DFT results

Nb5W3 in P4/mmm, #123, neutral W_{Nb} (site 2 of 3), 32 atoms/cell by DFT-r2SCAN → mean outward NN displacement Δr around the defect -0.014 Å, maximum atomic displacement in the host lattice 0.026 Å
LaYS2 in R-3m, #166, neutral v_{S}, 28 atoms/cell by DFT-r2SCAN → mean outward NN displacement Δr around the defect 0.033 Å, maximum atomic displacement in the host lattice 0.038 Å
Ga4BNP4 in Cm, neutral P-on-Ga antisite (site 3 of 4), 30-atom cell by DFT-r2SCAN → mean outward NN displacement Δr around the defect -0.018 Å, maximum atomic displacement in the host lattice 0.267 Å
Co7Ge2Si2 in P3m1, neutral Si vacancy (8-fold site), 33-atom cell by DFT-PBEsol → mean outward NN displacement Δr around the defect -0.278 Å, maximum atomic displacement in the host lattice 2.039 Å
Y2SiSe in P4/mmm, #123, neutral v_{Si}, 32 atoms/cell by DFT-PBEsol → mean outward NN displacement Δr around the defect 0.075 Å, maximum atomic displacement in the host lattice 0.103 Å
TaSiC2 in P-4m2, #115, neutral v_{Si}, 32 atoms/cell by DFT-r2SCAN → mean outward NN displacement Δr around the defect 0.215 Å, maximum atomic displacement in the host lattice 0.221 Å
CrMoF6 in R-3, #148, neutral Mo_{Cr}, 32 atoms/cell by DFT-r2SCAN → mean outward NN displacement Δr around the defect 0.118 Å, maximum atomic displacement in the host lattice 0.168 Å
Zr2IBr5 in Amm2, #38, neutral v_{Br} (site 2 of 3), 32 atoms/cell by r²SCAN+D3(BJ) → mean outward NN displacement Δr around the defect 0.223 Å, maximum atomic displacement in the host lattice 0.233 Å
VCrPd14 in P4/mmm, neutral Pd vacancy (site 5 of 5), 32-atom cell by DFT-r2SCAN → mean outward NN displacement Δr around the defect -0.049 Å, maximum atomic displacement in the host lattice 0.108 Å
Ga5Al2As2Sb5 in P1, #1, neutral v_{Ga} (site 2 of 5), 28 atoms/cell by DFT-r2SCAN → mean outward NN displacement Δr around the defect -0.274 Å, maximum atomic displacement in the host lattice 0.693 Å
Hf7TiC8 in C2/m, #12, neutral v_{C} (site 3 of 3), 32 atoms/cell by DFT-r2SCAN → mean outward NN displacement Δr around the defect 0.074 Å, maximum atomic displacement in the host lattice 0.096 Å
Mn2Zn5Ga in Pbam, #55, neutral v_{Mn}, 32 atoms/cell by DFT-r2SCAN → mean outward NN displacement Δr around the defect -0.033 Å, maximum atomic displacement in the host lattice 0.059 Å
LaZrPd6 in P4/mmm, #123, neutral v_{Zr}, 32 atoms/cell by DFT-r2SCAN → mean outward NN displacement Δr around the defect -0.019 Å, maximum atomic displacement in the host lattice 0.097 Å
Ga3AlN4 in Pmm2, #25, neutral v_{Ga} (site 1 of 2), 32 atoms/cell by DFT-HSE06 → mean outward NN displacement Δr around the defect 0.179 Å, maximum atomic displacement in the host lattice 0.198 Å
InAlBSb3 in Imm2, #44, neutral v_{In}, 30 atoms/cell by DFT-r2SCAN → mean outward NN displacement Δr around the defect -0.370 Å, maximum atomic displacement in the host lattice 0.510 Å
Ga5Al2P7 in Cm, neutral P-on-Al antisite (site 1 of 2), 42-atom cell by DFT-r2SCAN → mean outward NN displacement Δr around the defect 0.048 Å, maximum atomic displacement in the host lattice 0.242 Å
Pb6S5Se in P-3m1, neutral Pb vacancy (site 3 of 3), 36-atom cell by DFT-r2SCAN → mean outward NN displacement Δr around the defect 0.100 Å, maximum atomic displacement in the host lattice 0.152 Å
Be2Ru in P6_3/mmc, #194, neutral v_{Be} (site 2 of 2), 36 atoms/cell by DFT-r2SCAN → mean outward NN displacement Δr around the defect -0.033 Å, maximum atomic displacement in the host lattice 0.066 Å
Zr3MoSi2 in Pmc21, neutral Zr vacancy (site 3 of 3), 24-atom cell by DFT-r2SCAN → mean outward NN displacement Δr around the defect -0.048 Å, maximum atomic displacement in the host lattice 0.306 Å
Rh5CuAl4 in P4/mmm, #123, neutral Al_{Cu}, 40 atoms/cell by DFT-r2SCAN → mean outward NN displacement Δr around the defect 0.000 Å, maximum atomic displacement in the host lattice 0.034 Å
Hf2TiS2Se4 in P-3m1, #164, neutral v_{Ti}, 36 atoms/cell by r²SCAN+D3(BJ) → mean outward NN displacement Δr around the defect 0.056 Å, maximum atomic displacement in the host lattice 0.132 Å
OsClBr3 in Cc, neutral Os vacancy, 30-atom cell by r²SCAN+rVV10 → mean outward NN displacement Δr around the defect -0.046 Å, maximum atomic displacement in the host lattice 0.814 Å
YNi2Zn3 in P6/mmm, neutral Zn-on-Y antisite, 36-atom cell by DFT-r2SCAN → mean outward NN displacement Δr around the defect -0.048 Å, maximum atomic displacement in the host lattice 0.241 Å
AgCu4AuSn2 in Amm2, neutral Cu-on-Au antisite, 32-atom cell by DFT-r2SCAN → mean outward NN displacement Δr around the defect -0.078 Å, maximum atomic displacement in the host lattice 0.131 Å
Sc2Zn2O5 in R3m, #160, neutral v_{O} (site 5 of 5), 36 atoms/cell by DFT-r2SCAN → mean outward NN displacement Δr around the defect -0.057 Å, maximum atomic displacement in the host lattice 0.452 Å
RbMgCl3 in P63/mmc, neutral Mg vacancy, 40-atom cell by DFT-r2SCAN → mean outward NN displacement Δr around the defect 0.077 Å, maximum atomic displacement in the host lattice 0.148 Å
W2B3 in Imm2, #44, neutral v_{W} (8-fold site), 25 atoms/cell by DFT-r2SCAN → mean outward NN displacement Δr around the defect -0.069 Å, maximum atomic displacement in the host lattice 0.157 Å
LaPt3Sn in P4mm, #99, neutral v_{La}, 30 atoms/cell by DFT-r2SCAN → mean outward NN displacement Δr around the defect -0.061 Å, maximum atomic displacement in the host lattice 0.096 Å
HfZr2Pd4As4 in P1, neutral As-on-Zr antisite (15-fold site), 33-atom cell by DFT-r2SCAN → mean outward NN displacement Δr around the defect 0.022 Å, maximum atomic displacement in the host lattice 0.385 Å
Mg2CuAs2O8 in P-1, #2, neutral v_{Mg}, 26 atoms/cell by DFT-r2SCAN → mean outward NN displacement Δr around the defect 0.247 Å, maximum atomic displacement in the host lattice 0.910 Å
Be12Mo in I4/mmm, #139, neutral v_{Be} (12-fold site), 52 atoms/cell by DFT-r2SCAN → mean outward NN displacement Δr around the defect -0.008 Å, maximum atomic displacement in the host lattice 0.098 Å
KNa4I5 in Immm, #71, neutral v_{I} (site 2 of 3), 30 atoms/cell by DFT-HSE06 → mean outward NN displacement Δr around the defect -0.069 Å, maximum atomic displacement in the host lattice 0.140 Å